Simulation summary

Within SG4, InSbO<sub>3</sub> (space group R3m, No. 160) (1.5 GPa) is found to have a static dielectric constant κ of 10. Within LDA, Rb<sub>2</sub>SiH<sub>6</sub> (space group Fm-3m, No. 225) is found to have a static dielectric constant κ of 6. Within r²SCAN, As1 Cl1 I2 Mg1 Zn2 (space group Pm, monoclinic) is found to have a static dielectric constant κ of 8. Within PBEsol, K<sub>2</sub>MgZnSTe<sub>2</sub> (space group Cm, No. 8) (using the K<sub>2</sub>ZnCdSTe<sub>2</sub> cell parameters) is found to have a static dielectric constant κ of 10. MgCu<sub>2</sub>HfTe<sub>4</sub> (space group I-42m, No. 121) ((001) plane strained biaxially by -1%) was studied in PBEsol (remark: doubtful), where its static dielectric constant κ equals 13. Within r2SCAN+D3(BJ)-ATM, In<sub>4</sub>SiGe<sub>3</sub>O<sub>14</sub> (space group R-3m, No. 166) is found to have a static dielectric constant κ of 21. Si3GeO8 (space group P2) was studied in PBEsol, where its static dielectric constant κ equals 12. Within r²SCAN, Sr2OPo (space group P4/nmm) (+4.5% shear strain between [001] and [110]) is found to have a static dielectric constant κ of 13. Ba<sub>3</sub>Sr<sub>3</sub>P<sub>3</sub>ICl<sub>2</sub> (space group Cm, No. 8) was studied in r²SCAN, where its static dielectric constant κ equals 14. Within r²SCAN, Mg6HfO8 (space group Fm-3m) is found to have a static dielectric constant κ of 12. Y<sub>2</sub>TaNbO<sub>8</sub> (space group P2, No. 3) was studied in PBEsol, where its static dielectric constant κ equals 17. CsMgAgSe<sub>2</sub> (space group Cmme, No. 67) was studied in N12, where its static dielectric constant κ equals 10.